Calculated properties

Formula & Space group & Method & Result \\
\hline
EuWF$_6$ (europium tungsten fluoride) & C2/m, #12 & r2SCAN+U & Eu spin moment magnitude (with SOC) 6.39 μB; W spin moment magnitude (with SOC) 1.14 μB \\
V-Ni-Cu compound VNi$_{14}$Cu & P4/mmm, #123 & r2SCAN & magnetisation μ$_{0M}$ 0.50 T; Fermi-level spin polarization -68 % \\
Al2Se3 & Cc & r2SCAN & electron occupation of the 3p subshell per aluminum atom 1.6; electron occupation of the 4p subshell per selenium atom 4.6; normalized first moment of the occupied Se 4p projected density of states about the VBM -2.74 eV \\
C$_{14}$H$_{18}$CdO$_{12}$S$_2$ & P$\bar{1}$, #2 & HSE06 & calculated min. direct gap 3.78 eV; calculated band gap in the presence of spin-orbit coupling 3.68 eV \\